Calculated properties

Rb₃BAs₂ (C2/c), hole transport / r2SCAN + SOC / Seebeck coefficient at 600 K and a carrier concentration of 1e+18 cm⁻³ 698 μV/K / Seebeck coefficient at 600 K and a carrier concentration of 1e+19 cm⁻³ 500 μV/K / Seebeck coefficient at 600 K and a carrier concentration of 1e+20 cm⁻³ 304 μV/K / Seebeck coefficient at 600 K and a carrier concentration of 1e+21 cm⁻³ 126 μV/K
Ag2HgSiTeS3 (Cm), holes / r2SCAN + SOC (remark: The undoped crystal's own electrons and holes change the coefficient by 10 μV/K or more up to 10¹⁸ per cm³ at 600 K and up to 10¹⁹ at 900 K, and the second set's often at heavier doping and lower temperature too. Those values, of which some even have their sign reversed, hang on the gap, and on giving electrons and holes the same relaxation time. r2SCAN usually makes a gap too narrow. HSE06 gives these bands a gap of 1.09 eV) / Seebeck coefficient at 600 K and a carrier concentration of 1e+18 cm⁻³ 535 μV/K / Seebeck coefficient at 600 K and a carrier concentration of 1e+19 cm⁻³ 449 μV/K / Seebeck coefficient at 600 K and a carrier concentration of 1e+20 cm⁻³ 257 μV/K / Seebeck coefficient at 600 K and a carrier concentration of 1e+21 cm⁻³ 91 μV/K
Al₂BaSb₂O₇ (R32), electron carriers / HSE06 + SOC / Seebeck coefficient at 600 K and a carrier concentration of 1e+18 cm⁻³ -664 μV/K / Seebeck coefficient at 600 K and a carrier concentration of 1e+19 cm⁻³ -466 μV/K / Seebeck coefficient at 600 K and a carrier concentration of 1e+20 cm⁻³ -268 μV/K / Seebeck coefficient at 600 K and a carrier concentration of 1e+21 cm⁻³ -83 μV/K
CuY₂RbS₄ (Cmcm), electron carriers / r2SCAN + SOC / Seebeck coefficient at 600 K and a carrier concentration of 1e+18 cm⁻³ -576 μV/K / Seebeck coefficient at 600 K and a carrier concentration of 1e+19 cm⁻³ -379 μV/K / Seebeck coefficient at 600 K and a carrier concentration of 1e+20 cm⁻³ -192 μV/K / Seebeck coefficient at 600 K and a carrier concentration of 1e+21 cm⁻³ -51 μV/K
Y₄N₂SeS₂ (C2/m), electron carriers / r2SCAN + SOC / Seebeck coefficient at 600 K and a carrier concentration of 1e+18 cm⁻³ -636 μV/K / Seebeck coefficient at 600 K and a carrier concentration of 1e+19 cm⁻³ -438 μV/K / Seebeck coefficient at 600 K and a carrier concentration of 1e+20 cm⁻³ -241 μV/K / Seebeck coefficient at 600 K and a carrier concentration of 1e+21 cm⁻³ -60 μV/K
BaTi4(PO4)6 (R-3), electrons / HSE06 + SOC (remark: The electrons are so heavy that they may hop rather than move in bands, which the calculation assumes) / Seebeck coefficient at 600 K and a carrier concentration of 1e+18 cm⁻³ -840 μV/K / Seebeck coefficient at 600 K and a carrier concentration of 1e+19 cm⁻³ -642 μV/K / Seebeck coefficient at 600 K and a carrier concentration of 1e+20 cm⁻³ -444 μV/K / Seebeck coefficient at 600 K and a carrier concentration of 1e+21 cm⁻³ -247 μV/K
Bi₂Ba₃TeO₉ (P3̄c1), hole transport / r2SCAN + SOC / Seebeck coefficient at 600 K and a carrier concentration of 1e+18 cm⁻³ 702 μV/K / Seebeck coefficient at 600 K and a carrier concentration of 1e+19 cm⁻³ 503 μV/K / Seebeck coefficient at 600 K and a carrier concentration of 1e+20 cm⁻³ 305 μV/K / Seebeck coefficient at 600 K and a carrier concentration of 1e+21 cm⁻³ 108 μV/K
IrSbTe (P213), electrons / r2SCAN + SOC (remark: The undoped crystal's own electrons and holes change the coefficient by 10 μV/K or more up to 10¹⁹ per cm³ at 900 K, and the second set's often at heavier doping and lower temperature too. Those values hang on the gap, and on giving electrons and holes the same relaxation time. r2SCAN usually makes a gap too narrow. HSE06 gives these bands a gap of 1.22 eV) / Seebeck coefficient at 600 K and a carrier concentration of 1e+18 cm⁻³ -575 μV/K / Seebeck coefficient at 600 K and a carrier concentration of 1e+19 cm⁻³ -380 μV/K / Seebeck coefficient at 600 K and a carrier concentration of 1e+20 cm⁻³ -199 μV/K / Seebeck coefficient at 600 K and a carrier concentration of 1e+21 cm⁻³ -103 μV/K
CrMnK₃O₈ (R3m), electron carriers / HSE06 + SOC (remark: The electrons are so heavy that they may hop rather than move in bands, which the calculation assumes) / Seebeck coefficient at 600 K and a carrier concentration of 1e+18 cm⁻³ -854 μV/K / Seebeck coefficient at 600 K and a carrier concentration of 1e+19 cm⁻³ -656 μV/K / Seebeck coefficient at 600 K and a carrier concentration of 1e+20 cm⁻³ -457 μV/K / Seebeck coefficient at 600 K and a carrier concentration of 1e+21 cm⁻³ -256 μV/K
Sr3GeO (Imma), holes / r2SCAN + SOC (remark: The undoped crystal's own electrons and holes change the coefficient by 10 μV/K or more up to 10¹⁸ per cm³ at 600 K and up to 10¹⁹ at 900 K, and the second set's often at heavier doping and lower temperature too. Those values hang on the gap, and on giving electrons and holes the same relaxation time. r2SCAN usually makes a gap too narrow. HSE06 gives these bands a gap of 0.56 eV) / Seebeck coefficient at 600 K and a carrier concentration of 1e+18 cm⁻³ 373 μV/K / Seebeck coefficient at 600 K and a carrier concentration of 1e+19 cm⁻³ 284 μV/K / Seebeck coefficient at 600 K and a carrier concentration of 1e+20 cm⁻³ 140 μV/K / Seebeck coefficient at 600 K and a carrier concentration of 1e+21 cm⁻³ 52 μV/K
WSr₂N₃ (P1̄), hole transport / HSE06 + SOC / Seebeck coefficient at 600 K and a carrier concentration of 1e+18 cm⁻³ 763 μV/K / Seebeck coefficient at 600 K and a carrier concentration of 1e+19 cm⁻³ 564 μV/K / Seebeck coefficient at 600 K and a carrier concentration of 1e+20 cm⁻³ 366 μV/K / Seebeck coefficient at 600 K and a carrier concentration of 1e+21 cm⁻³ 164 μV/K
MgSeO3·2H2O (P21/c), holes / r2SCAN + SOC (remark: The holes are so heavy that they may hop rather than move in bands, which the calculation assumes) / Seebeck coefficient at 600 K and a carrier concentration of 1e+18 cm⁻³ 803 μV/K / Seebeck coefficient at 600 K and a carrier concentration of 1e+19 cm⁻³ 604 μV/K / Seebeck coefficient at 600 K and a carrier concentration of 1e+20 cm⁻³ 406 μV/K / Seebeck coefficient at 600 K and a carrier concentration of 1e+21 cm⁻³ 213 μV/K
Y6WO12 (R-3), holes / HSE06 + SOC / Seebeck coefficient at 600 K and a carrier concentration of 1e+18 cm⁻³ 825 μV/K / Seebeck coefficient at 600 K and a carrier concentration of 1e+19 cm⁻³ 627 μV/K / Seebeck coefficient at 600 K and a carrier concentration of 1e+20 cm⁻³ 428 μV/K / Seebeck coefficient at 600 K and a carrier concentration of 1e+21 cm⁻³ 230 μV/K
Mg3Se2S (Immm), electrons / HSE06 + SOC / Seebeck coefficient at 600 K and a carrier concentration of 1e+18 cm⁻³ -528 μV/K / Seebeck coefficient at 600 K and a carrier concentration of 1e+19 cm⁻³ -332 μV/K / Seebeck coefficient at 600 K and a carrier concentration of 1e+20 cm⁻³ -151 μV/K / Seebeck coefficient at 600 K and a carrier concentration of 1e+21 cm⁻³ -42 μV/K
Cu3PS4 (I-42m), holes / r2SCAN + SOC (remark: The undoped crystal's own electrons and holes change the coefficient by 10 μV/K or more up to 10¹⁸ per cm³ at 900 K, and the second set's often at heavier doping and lower temperature too. Those values hang on the gap, and on giving electrons and holes the same relaxation time. r2SCAN usually makes a gap too narrow. HSE06 gives these bands a gap of 2.11 eV) / Seebeck coefficient at 600 K and a carrier concentration of 1e+18 cm⁻³ 782 μV/K / Seebeck coefficient at 600 K and a carrier concentration of 1e+19 cm⁻³ 584 μV/K / Seebeck coefficient at 600 K and a carrier concentration of 1e+20 cm⁻³ 388 μV/K / Seebeck coefficient at 600 K and a carrier concentration of 1e+21 cm⁻³ 201 μV/K
potassium tetraselenoantimonate (R3c), hole transport / r2SCAN + SOC / Seebeck coefficient at 600 K and a carrier concentration of 1e+18 cm⁻³ 685 μV/K / Seebeck coefficient at 600 K and a carrier concentration of 1e+19 cm⁻³ 487 μV/K / Seebeck coefficient at 600 K and a carrier concentration of 1e+20 cm⁻³ 294 μV/K / Seebeck coefficient at 600 K and a carrier concentration of 1e+21 cm⁻³ 121 μV/K
α-magnesium sulphate, hole transport / r2SCAN + SOC / Seebeck coefficient at 600 K and a carrier concentration of 1e+18 cm⁻³ 781 μV/K / Seebeck coefficient at 600 K and a carrier concentration of 1e+19 cm⁻³ 582 μV/K / Seebeck coefficient at 600 K and a carrier concentration of 1e+20 cm⁻³ 385 μV/K / Seebeck coefficient at 600 K and a carrier concentration of 1e+21 cm⁻³ 195 μV/K
Sr5Ca3Si4 (Pm), electrons / r2SCAN + SOC (remark: The undoped crystal's own electrons and holes change the coefficient by 10 μV/K or more up to 10¹⁹ per cm³ at 900 K, and the second set's often at heavier doping and lower temperature too. Those values hang on the gap, and on giving electrons and holes the same relaxation time. r2SCAN usually makes a gap too narrow. HSE06 gives these bands a gap of 0.84 eV) / Seebeck coefficient at 600 K and a carrier concentration of 1e+18 cm⁻³ -447 μV/K / Seebeck coefficient at 600 K and a carrier concentration of 1e+19 cm⁻³ -260 μV/K / Seebeck coefficient at 600 K and a carrier concentration of 1e+20 cm⁻³ -111 μV/K / Seebeck coefficient at 600 K and a carrier concentration of 1e+21 cm⁻³ -68 μV/K
SrLiB₃S₆ (Cc), electron carriers / HSE06 + SOC / Seebeck coefficient at 600 K and a carrier concentration of 1e+18 cm⁻³ -740 μV/K / Seebeck coefficient at 600 K and a carrier concentration of 1e+19 cm⁻³ -541 μV/K / Seebeck coefficient at 600 K and a carrier concentration of 1e+20 cm⁻³ -342 μV/K / Seebeck coefficient at 600 K and a carrier concentration of 1e+21 cm⁻³ -141 μV/K
Sn₂Ba₃ (P4₃2₁2), electron carriers / HSE06 + SOC / Seebeck coefficient at 600 K and a carrier concentration of 1e+18 cm⁻³ -555 μV/K / Seebeck coefficient at 600 K and a carrier concentration of 1e+19 cm⁻³ -458 μV/K / Seebeck coefficient at 600 K and a carrier concentration of 1e+20 cm⁻³ -264 μV/K / Seebeck coefficient at 600 K and a carrier concentration of 1e+21 cm⁻³ -89 μV/K
stibnite antimony sulfide (Pnma), electron carriers / HSE06 + SOC / Seebeck coefficient at 600 K and a carrier concentration of 1e+18 cm⁻³ -601 μV/K / Seebeck coefficient at 600 K and a carrier concentration of 1e+19 cm⁻³ -403 μV/K / Seebeck coefficient at 600 K and a carrier concentration of 1e+20 cm⁻³ -208 μV/K / Seebeck coefficient at 600 K and a carrier concentration of 1e+21 cm⁻³ -43 μV/K
Cd₂Ba₂As₃ (C2/m), electron carriers / r2SCAN + SOC (remark: The undoped crystal's own electrons and holes change the coefficient by 10 μV/K or more up to 10¹⁹ per cm³ at 600 K and up to 10¹⁹ at 900 K, and the second set's often at heavier doping and lower temperature too. Those values hang on the gap, and on giving electrons and holes the same relaxation time. r2SCAN usually makes a gap too narrow. HSE06 gives these bands a gap of 0.65 eV) / Seebeck coefficient at 600 K and a carrier concentration of 1e+18 cm⁻³ -147 μV/K / Seebeck coefficient at 600 K and a carrier concentration of 1e+19 cm⁻³ -291 μV/K / Seebeck coefficient at 600 K and a carrier concentration of 1e+20 cm⁻³ -136 μV/K / Seebeck coefficient at 600 K and a carrier concentration of 1e+21 cm⁻³ -18 μV/K
RuAsP (Pmn2₁), hole transport / HSE06 + SOC / Seebeck coefficient at 600 K and a carrier concentration of 1e+18 cm⁻³ 681 μV/K / Seebeck coefficient at 600 K and a carrier concentration of 1e+19 cm⁻³ 484 μV/K / Seebeck coefficient at 600 K and a carrier concentration of 1e+20 cm⁻³ 293 μV/K / Seebeck coefficient at 600 K and a carrier concentration of 1e+21 cm⁻³ 132 μV/K
Sc₄Y₃LaO₁₂ (Pm), electron carriers / r2SCAN + SOC / Seebeck coefficient at 600 K and a carrier concentration of 1e+18 cm⁻³ -735 μV/K / Seebeck coefficient at 600 K and a carrier concentration of 1e+19 cm⁻³ -537 μV/K / Seebeck coefficient at 600 K and a carrier concentration of 1e+20 cm⁻³ -340 μV/K / Seebeck coefficient at 600 K and a carrier concentration of 1e+21 cm⁻³ -153 μV/K
NbLiCs₂S₄ (P1̄), hole transport / HSE06 + SOC / Seebeck coefficient at 600 K and a carrier concentration of 1e+18 cm⁻³ 741 μV/K / Seebeck coefficient at 600 K and a carrier concentration of 1e+19 cm⁻³ 542 μV/K / Seebeck coefficient at 600 K and a carrier concentration of 1e+20 cm⁻³ 345 μV/K / Seebeck coefficient at 600 K and a carrier concentration of 1e+21 cm⁻³ 158 μV/K
Sn₂OF₅ (C2/m), hole transport / r2SCAN + SOC / Seebeck coefficient at 600 K and a carrier concentration of 1e+18 cm⁻³ 765 μV/K / Seebeck coefficient at 600 K and a carrier concentration of 1e+19 cm⁻³ 567 μV/K / Seebeck coefficient at 600 K and a carrier concentration of 1e+20 cm⁻³ 368 μV/K / Seebeck coefficient at 600 K and a carrier concentration of 1e+21 cm⁻³ 167 μV/K
Zr3Ni3Sb4 (I-43d), electrons / r2SCAN + SOC (remark: The undoped crystal's own electrons and holes change the coefficient by 10 μV/K or more up to 10¹⁹ per cm³ at 600 K and up to 10¹⁹ at 900 K, and the second set's often at heavier doping and lower temperature too. Those values hang on the gap, and on giving electrons and holes the same relaxation time. HSE06 gives these bands a gap of 0.55 eV) / Seebeck coefficient at 600 K and a carrier concentration of 1e+18 cm⁻³ -304 μV/K / Seebeck coefficient at 600 K and a carrier concentration of 1e+19 cm⁻³ -342 μV/K / Seebeck coefficient at 600 K and a carrier concentration of 1e+20 cm⁻³ -170 μV/K / Seebeck coefficient at 600 K and a carrier concentration of 1e+21 cm⁻³ -63 μV/K
CuBaP (P6₃/mmc), electron carriers / r2SCAN + SOC (remark: The undoped crystal's own electrons and holes change the coefficient by 10 μV/K or more up to 10²⁰ per cm³ at 300 K, up to 10²¹ at 600 K and up to 10²¹ at 900 K, and the second set's often at heavier doping and lower temperature too. Those values, of which some even have their sign reversed, hang on the overlap, and on giving electrons and holes the same relaxation time. r2SCAN can close a real gap. HSE06 gives these bands no gap) / Seebeck coefficient at 600 K and a carrier concentration of 1e+18 cm⁻³ 0 μV/K / Seebeck coefficient at 600 K and a carrier concentration of 1e+19 cm⁻³ -1 μV/K / Seebeck coefficient at 600 K and a carrier concentration of 1e+20 cm⁻³ -5 μV/K / Seebeck coefficient at 600 K and a carrier concentration of 1e+21 cm⁻³ -34 μV/K
diindium pentatelluride(I), electron carriers / HSE06 + SOC / Seebeck coefficient at 600 K and a carrier concentration of 1e+18 cm⁻³ -524 μV/K / Seebeck coefficient at 600 K and a carrier concentration of 1e+19 cm⁻³ -329 μV/K / Seebeck coefficient at 600 K and a carrier concentration of 1e+20 cm⁻³ -154 μV/K / Seebeck coefficient at 600 K and a carrier concentration of 1e+21 cm⁻³ -44 μV/K
rock-salt AgBr (Fm-3m), holes / r2SCAN + SOC (remark: The undoped crystal's own electrons and holes change the coefficient by 10 μV/K or more up to 10¹⁸ per cm³ at 900 K, and the second set's often at heavier doping and lower temperature too. Those values hang on the gap, and on giving electrons and holes the same relaxation time. r2SCAN usually makes a gap too narrow. HSE06 gives these bands a gap of 1.92 eV) / Seebeck coefficient at 600 K and a carrier concentration of 1e+18 cm⁻³ 779 μV/K / Seebeck coefficient at 600 K and a carrier concentration of 1e+19 cm⁻³ 581 μV/K / Seebeck coefficient at 600 K and a carrier concentration of 1e+20 cm⁻³ 386 μV/K / Seebeck coefficient at 600 K and a carrier concentration of 1e+21 cm⁻³ 204 μV/K
AuBiSeS (R3m), hole transport / r2SCAN + SOC (remark: The undoped crystal's own electrons and holes change the coefficient by 10 μV/K or more up to 10¹⁹ per cm³ at 600 K and up to 10²⁰ at 900 K, and the second set's often at heavier doping and lower temperature too. Those values, of which some even have their sign reversed, hang on the gap, and on giving electrons and holes the same relaxation time. r2SCAN usually makes a gap too narrow. HSE06 gives these bands a gap of 0.71 eV) / Seebeck coefficient at 600 K and a carrier concentration of 1e+18 cm⁻³ 11 μV/K / Seebeck coefficient at 600 K and a carrier concentration of 1e+19 cm⁻³ 454 μV/K / Seebeck coefficient at 600 K and a carrier concentration of 1e+20 cm⁻³ 352 μV/K / Seebeck coefficient at 600 K and a carrier concentration of 1e+21 cm⁻³ 163 μV/K
AlNb₃P₆O₂₄ (R3), hole transport / r2SCAN + SOC (remark: The holes are so heavy that they may hop rather than move in bands, which the calculation assumes) / Seebeck coefficient at 600 K and a carrier concentration of 1e+18 cm⁻³ 795 μV/K / Seebeck coefficient at 600 K and a carrier concentration of 1e+19 cm⁻³ 596 μV/K / Seebeck coefficient at 600 K and a carrier concentration of 1e+20 cm⁻³ 398 μV/K / Seebeck coefficient at 600 K and a carrier concentration of 1e+21 cm⁻³ 200 μV/K